| Formula | Case | Theory | Remark | Result |
|---|---|---|---|---|
| crystalline Zr3TaN4 on amorphous HfO2 | - | r2SCAN with HSE06 band edges | a learned potential made the glass; doubtful | hole barrier 3.331 eV |
| TiSi$_{2}$(111) (Fddd)/cubic TiW(110) [bcc (110)] junction | - | r2SCAN+rVV10 | - | work of separation 3.79 J/m²; shortest distance across 2.37 Å; contact potential -0.03 eV |
| trigonal Se(10$\bar{1}$0)/cubic BaSnO$_{3}$(100) junction | - | r2SCAN+rVV10 | - | work of separation 0.49 J/m²; shortest distance across 2.82 Å; interface dipole -0.40 eV |
| Mg substituting for Ga at the TiN(111)/GaN(10$\bar{1}$0) interface | 3.03·10¹⁴ at./cm² | HSE | a lone dopant may differ; an idealized interface; the same calculation in r2SCAN failed its lab check on Si and Ge | shift of the electron barrier (doped less clean) 0.90 eV |
| amorphous Sr0.8In0.2O1.1 on 4H-SiC | - | dielectric-dependent PBE0 | a learned potential made the glass | calculated insulator gap 4.165 eV |
| film of cubic Xe(111) on orthorhombic Ca$_{3}$SiO(110) | - | r2SCAN+rVV10 with HSE06 band edges | - | valence offset (film less substrate) -6.03 eV; conduction offset (film less substrate) 0.38 eV |
| monoclinic HfZrO$_{4}$(001) [ferroelectric hafnia (100)]/scheelite-type ZrGeO$_{4}$(001) junction | - | r2SCAN+rVV10 | - | work of separation 3.16 J/m²; shortest distance across 2.14 Å; interface dipole 0.30 eV |
| tetragonal HgI$_{2}$(001)/tetragonal InGaSb$_{2}$(001) [zincblende (100)] junction | - | r2SCAN+rVV10 | - | work of separation 0.35 J/m²; shortest distance across 3.26 Å; interface dipole 0.22 eV |
| CaO(001) with a Ti(0001) overlayer | - | r2SCAN+rVV10 | - | spacing 2.36 Å |
| Im-3m Nb(110) on R-3m RbNdS2(10-14) | - | r2SCAN+rVV10 with HSE06 band edges | this method failed a lab check: a barrier's change between two metals on one substrate; 4f levels left out | electron barrier 0.10 eV; hole barrier 2.97 eV |
| amorphous Mg0.6Ta0.4O1.6 on GaN | - | r2SCAN with hybrid band edges | a learned potential made the glass | hole barrier 1.642 eV |
| In0.1875Al0.8125As0.3125Sb0.6875/In0.5Ga0.5As on In0.75Ga0.25As(001) | - | HSE06 + SOC | - | electron barrier from the first layer into the second -1.088 eV; hole barrier from the first layer into the second 0.160 eV; calculated first layer's gap 1.396 eV; calculated second layer's gap 0.468 eV |
| film of cubic GaAs(110) on cubic SiGe(110) | - | HSE | not checked against measurements | valence offset (film less substrate) -0.31 eV; conduction offset (film less substrate) 0.01 eV |
| V$_{3}$Sb on InP(110) | - | r²SCAN | - | interface energy 0.53 J/m² |
| LaC2 on InGaP2(001) | - | r²SCAN | - | interface energy -0.57 J/m² |
| α-silicon nitride-type Si$_{3}$N$_{4}$(10$\bar{1}$0) with a Ni(001) overlayer | - | r2SCAN+rVV10 | - | spacing 1.61 Å |
| cubic antiperovskite Ca$_{3}$PN(110)/orthorhombic AlTaO$_{4}$(010) junction | - | r2SCAN+rVV10 | - | work of separation 1.55 J/m²; shortest distance across 1.87 Å; interface dipole -1.73 eV |
| pyrite-type CuS$_{2}$(110)/cubic CdTe(110) Schottky contact | - | r2SCAN+rVV10 with HSE06 band edges | this method failed a lab check: a barrier's change between two metals on one substrate | electron barrier 0.53 eV; hole barrier 0.76 eV |
| BaSn0.75Ge0.25O3/Ba0.5Sr0.5Zr0.25Hf0.75O3 on Ba0.5Sr0.5Zr0.25Hf0.75O3(001) | - | a dielectric-dependent hybrid + SOC | - | hole barrier from the first layer into the second 0.212 eV; calculated first layer's gap 2.222 eV; calculated second layer's gap 5.857 eV |
| trigonal Li$_{2}$ZrF$_{6}$(10$\bar{1}$0)/trigonal La$_{2}$O$_{3}$(0001) junction | - | r2SCAN+rVV10 | - | work of separation 0.53 J/m²; shortest distance across 1.90 Å; interface dipole -0.12 eV |
| Ba$_{0.6}$Hf$_{0.4}$O$_{1.4}$ deposited on 4H-SiC | - | r2SCAN with hybrid band edges | a learned potential made the glass | hole barrier 2.056 eV |
| amorphous Ho0.7Ge0.3O1.65 on 4H-SiC | - | dielectric-dependent PBE0 | a learned potential made the glass; 4f levels left out | calculated insulator gap 5.770 eV |
| MoTe$_{2}$/MoSSe vdW heterojunction | - | r2SCAN+rVV10 with HSE06 band edges | - | electron barrier from the lower sheet into the upper -0.065 eV |
| Ir(111) on In2O3(01−12) (corundum structure) | - | r2SCAN+rVV10 | - | spacing 2.12 Å |
| Ge0.96875Sn0.03125/GaAs on GaAs(110) | - | HSE06 + SOC | this method failed a lab check: barrier for electrons | electron barrier from the first layer into the second 0.074 eV |
| α-Ga(100)/cubic BP(110) junction | - | r2SCAN+rVV10 | this method failed a lab check: work of separation | work of separation 1.46 J/m² |
| InAs$_{0.75}$Sb$_{0.25}$/Al$_{0.6875}$Ga$_{0.3125}$Sb interface grown on InAs$_{0.6875}$Sb$_{0.3125}$(110) | - | HSE06 + SOC | a layer has next to no gap | electron barrier from the first layer into the second 1.278 eV; hole barrier from the first layer into the second -0.100 eV; calculated first layer's gap 0.001 eV; calculated second layer's gap 1.179 eV |
| Ca$_{5}$Au$_{2}$ on Si(001) | - | r²SCAN | - | interface energy -0.05 J/m² |
| largely disordered Ba$_{3}$Al electrode on ZrO$_{2}$, interfacial oxygen 2 nm⁻² | - | r2SCAN with HSE06 band edges | a learned potential made the glass; doubtful | hole barrier 4.467 eV |
| Sr-ended SrHfO$_{3}$(101) with a Cu(111) overlayer | - | r2SCAN+rVV10 | - | spacing 2.43 Å |
| Sc$_{3}$Mo electrode on HfO$_{2}$ | - | r2SCAN with HSE06 band edges | a learned potential made the glass; doubtful | hole barrier 4.535 eV |
| Zr in place of Co at the interface of CoSi2(001) on Si(001), with half a plane of Co | 1.69×10¹⁴ per cm² | r²SCAN | another sort of site lies lower; a lone dopant may differ; an idealized interface; this method failed its lab check | shift of the electron barrier (doped less clean) -0.46 eV |